| compound | space group | method | calculated band gap [eV] | measured |
|---|---|---|---|---|
| arsenic(III) selenide (As2Se3) | R-3m, #166 | r²SCAN+D4 | 0.60 | As2Se3 (phase not stated): optical gap 1.78 eV (single crystal, 298 K, photon energy where absorption coefficient is 100 cm-1) |
| Ba2O8Si2Ti | P4bm, #100 | DFT-HSE06 | 5.85 | - |
| chalcopyrite BeGeP2 | - | evGW0 | 1.87 | - |
| CaHgO2 | R-3m, #166 | DFT-HSE06 | 3.84 | - |
| AgFe64Si63 | Pm-3m, #221 | DFT-PBEsol | 0.00 | - |
| Cu3NiO6 | P2/m, #10 | DFT-r2SCAN | 0.00 | - |
| Au2CdS2Se2Si | C2, #5 | G0W0 with spin-orbit coupling | 2.79 | - |
| RbLuSe2 | R-3m | r²SCAN+rVV10 | 2.26 | - |
| Br4O3Rb10 | I4/mmm, #139 | DFT-HSE06 | 1.68 | - |
| LiNb8Rh23 | P4/mmm, #123 | DFT-r2SCAN | 0.00 | - |
| PtS2 | R-3m | HSE06+D3 | 1.45 | PtS2 (P-3m1): band gap 0.95 eV (layer-type structure) |
| Ni5Rh5Th2 | Pmmm, #47 | DFT-r2SCAN | 0.00 | - |
| Ag9Ge2NO11 | P1, #1 | an optimally tuned hybrid with spin-orbit coupling | 2.22 | - |
| Cs2GeTe4 | Pnma, #62 | DFT-HSE06 | 1.13 | - |
| Li3Mg2Hg | Amm2 | r²SCAN+rVV10 | 0.00 | - |
| AuNZr3 | Cmcm, #63 | DFT-HSE06 | 0.00 | - |